Ba$_{2}$RuNbO$_{6}$ (P4/mmm), P4/mmm order with 33% unlike pairs; HSE; largest local magnetic moment (spin contribution): 0.838 μ_B
SrCuCl$_{4}$ (I4/mcm); r2SCANh; largest local magnetic moment (spin contribution): 0.603 μ_B
Nb2RuIrO8 (Imm2), +1.5% biaxial strain in the (001) plane; r2SCAN+SOC; largest local magnetic moment (spin contribution): 0.718 μ_B; highest atom-resolved orbital moment m$_{L}$ in absolute value: 0.040 μ_B
Ag2FeGeSe4 (Pmn21); MGGAC (remark: not the ground state); largest local magnetic moment (spin contribution): 3.427 μ_B